We ran r2SCAN meta-GGA on a Zn atom (bonded to 4 O; 2.14 Å from the defect) at an O vacancy (charge +2; the missing O was bonded to 1 In, 1 Ga and 1 Zn; nearest metals In at 1.8 Å, Zn at 2.1 Å, Ga at 2.5 Å, Zn at 2.8 Å and Zn at 3.1 Å) in low-density non-crystalline InGaZnO₄ (mass density 5.24 g/cm³) (remark: not checked against measurements; a learned potential made the glass; includes a lasting rearrangement of the glass; without the cell's charged background, about 0.2 eV higher per unit of positive charge; with the core hole its sign may differ) and found that its initial-state Zn 1s binding-energy shift (relative to its element's mean in the defect-free film) is 0.67 eV and its initial-state Zn 1s binding-energy shift (relative to the same atom without the defect) is 0.74 eV. When the S–S complex (S_O–S_O) in quartz (SiO₂) (space group P3₂21, No. 154) (charge +2, atom: O with 2 Si at 1.58 to 1.64 Å, 3.1 Å from the defect) is calculated with r2SCAN ΔSCF (remark: such values missed their lab check), the core-level O 1s binding-energy shift (relative to the perfect crystal) is 2.04 eV, the initial-state part of the O 1s shift (relative to the perfect crystal) is 2.25 eV and the final-state (screening) part of the O 1s shift (relative to the perfect crystal) is -0.21 eV.